r²SCAN+rVV10 run on C₈H₁₂CuN₄O₆V₂ in P2₁/c finished: dNN(C–H) = 1.08 Å, dNN(C–N) = 1.33 Å, dNN(V–O) = 1.61 Å, dNN(Cu–O) = 1.91 Å
r2SCAN run on Cr2TeSe2 in Immm finished: dNN(Cr–Se) = 2.54 Å, dNN(Cr–Te) = 2.75 Å